Simulation summary

rhombohedral Ta$_{2}$SSe$_{3}$ [R3m] by TPSS (remark: doubtful: it includes the strain energy of another functional's geometry) -> total energy with respect to the Pm-ordered phase 0.896 meV per atom
Sr2Pd2Mg [C2/c] by r2SCAN -> formation energy per atom -0.58 eV/atom